Calculated properties

Mo₃S₂Se₄ (0001) (P3m1, #156), outermost layer Se, subsurface Mo, Se, Se, Mo, Se and S, from the bulk band edges by DFT-HSE06 -> electron affinity 4.63 eV
CdMg₃Te₄ (P4̄3m, #215), Te-on-Cd antisite by r2SCAN+rVV10 with HSE06 band edges -> unpaired electrons (charge +2) 0.00, unpaired electrons (charge +1) 1, unpaired electrons (charge 0) 0.00, unpaired electrons (charge -1) 1, unpaired electrons (charge -2) 0.00